[PBEsol + Landauer transport] W at the coherent twin boundary of a Σ3 (111)[1-10] symmetric tilt bicrystal of fcc Ir, on Ir sites, solute coverage 3.12 atoms/nm² (remark: the same calculation in r2SCAN missed its lab check on pure metals' clean boundaries; may not be converged): increase in resistance-area product over the clean boundary = 0.179 fΩ m², RA = 0.275 fΩ m², electron reflection coefficient R (mean) = 34.4 %, G/A (Landauer) = 1.251 ×10¹⁵ S/m²
[LAK + Landauer transport] Σ17 (530)[001] symmetric tilt boundary in bcc tungsten containing fluorine impurities, on W sites, solute coverage 1.14 atoms/nm² (remark: the same calculation in r2SCAN missed its lab check on pure metals' clean boundaries; may not be converged): increase in resistance-area product over the clean boundary = -0.11 fΩ m², RA = 1.66 fΩ m², electron reflection coefficient R (mean) = 54.9 %, G/A (Landauer) = 0.3314 ×10¹⁵ S/m²